{"compound": "MnGeF8", "space_group": "Imm2", "method": "r²SCAN+U", "volume per atom [Å³ per atom]": 11.2}
{"compound": "Tl2Te3", "space_group": "C2/c", "method": "HSE06 with spin-orbit coupling", "Eg (HSE06+SOC) [eV]": 0.68, "valence-band-edge spin splitting calculated with HSE06 [meV]": 0.000, "HSE06 Rashba coefficient αR at the VBM [eV Å]": 0.00, "spin splitting at the bottom of the conduction band with the HSE06 hybrid functional [meV]": 0.000, "Rashba spin-orbit coupling parameter at the bottom of the conduction band in HSE06 [eV Å]": 0.00, "valence-band-edge valley splitting calculated with HSE06 [meV]": 0.000, "expt.": "band gap = 0.7 eV"}
{"compound": "NaAuF4", "space_group": "P42/m", "method": "HSE06", "calculated energy gap [eV]": 4.91}
{"compound": "alpha-Mg3Sb2", "method": "HSE06", "calculated minimum vertical gap between the valence and conduction bands [eV]": 1.78}
{"compound": "Ba5TlBi2", "space_group": "I4/mcm", "method": "r2SCAN", "volume per atom [Å³ per atom]": 44.0}
{"compound": "AlZn2La", "space_group": "Cmcm", "method": "PBE", "net magnetization [μB per atom]": 0.00}
{"compound": "Al2VO6H3", "space_group": "Pnma", "method": "r²SCAN+U+rVV10", "volume per atom [Å³ per atom]": 7.7}
{"compound": "Sr3BN3", "space_group": "P4/mmm", "method": "r²SCAN+rVV10", "volumetric mass density [g cm⁻³]": 4.32, "energy relative to competing phases [meV atom⁻¹]": -52, "cohesive energy [eV/atom]": 4.95}
{"compound": "Sr9P5N12", "space_group": "C2/m", "method": "HSE06", "calculated energy gap [eV]": 1.44}
{"compound": "InNiLu2", "space_group": "Fm-3m", "method": "r2SCAN", "net magnetization [μB per atom]": 0.00}
{"compound": "tetragonal perovskite MnKF3", "space_group": "I4/mcm", "system": "element: K", "method": "r²SCAN+U", "hull distance of the fully K-depleted structure [meV atom⁻¹]": -113}
{"compound": "Cs2PtAu2", "space_group": "I4/mmm", "method": "r2SCAN", "formation energy [eV/atom]": 0.09}
{"compound": "InSeI", "space_group": "P3m1", "method": "r²SCAN+rVV10", "volumetric mass density [g cm⁻³]": 5.71, "energy relative to competing phases [meV atom⁻¹]": -6, "cohesive energy [eV/atom]": 2.92, "expt.": "InSeI (tetragonal, I41/a): density = 4.69 g/cm³ (experimental density, not X-ray)"}
{"compound": "VFeSiO5", "space_group": "C2/c", "method": "r2SCAN", "volumetric mass density [g cm⁻³]": 4.01, "cohesive energy [eV/atom]": 6.00, "Fermi-level density of states [per eV per atom]": 0.017}
{"compound": "ZnPS3", "space_group": "P42", "method": "r2SCAN", "volumetric mass density [g cm⁻³]": 2.24, "cohesive energy [eV/atom]": 3.19, "expt.": "ZnPS3 (monoclinic, C2/m): density = 3.18 g/cm³"}
{"compound": "AlPd6Ca", "space_group": "P4/mmm", "method": "r2SCAN", "formation energy [eV/atom]": -0.54}
{"compound": "Pd4Y3Si4", "space_group": "Immm", "system": "compare: mixture", "method": "PBE against the same mixture", "PBE decomposition energy Ed (compound minus competing-phase mixture) [meV atom⁻¹]": 27}
{"compound": "AuKCs2F6", "space_group": "P4/mmm", "system": "gap: HSE06, wavelength: 589, thickness: 500", "method": "r²SCAN+rVV10 with independent particles and HSE06's gap, at 589 nm", "real part of the refractive index at 589 nm (provided the direct gap exceeds the photon energy)": 1.58, "refractive-index anisotropy Δn at 589 nm (when below the direct energy gap)": 0.101}
{"compound": "CoHgO2", "space_group": "Fdd2", "method": "r²SCAN+U", "largest atomic magnetic moment [μ_B]": 2.47, "net magnetization [T]": 0.00, "energy advantage of parallel spin alignment over the best alternative arrangement [meV per magnetic atom]": -34}
{"compound": "Sn3Pt2PdZr3", "space_group": "P3m1", "method": "r2SCAN", "volumetric mass density [g cm⁻³]": 9.64, "energy relative to competing phases [meV atom⁻¹]": 0, "cohesive energy [eV/atom]": 5.76}
{"compound": "Sc4B5C3", "space_group": "Pmm2", "method": "PBE", "net magnetization [μB per atom]": 0.00}
{"compound": "HgSb2O6", "space_group": "P-31m", "method": "r2SCAN", "volume per atom [Å³ per atom]": 13.3}
{"compound": "GaFe2YC", "space_group": "Cmcm", "method": "r2SCAN", "volume per atom [Å³ per atom]": 14.3}
{"compound": "Zn3MnMg2", "space_group": "R-3m", "method": "r2SCAN", "volumetric mass density [g cm⁻³]": 5.09, "energy relative to competing phases [meV atom⁻¹]": -7, "cohesive energy [eV/atom]": 1.99, "Fermi-level density of states [per eV per atom]": 0.23}